DFT results

## monoclinic ReSTe (Pm, #6)
rev-vdW-DF2 results
average first-shell bond length around the Re site: 2.544 Å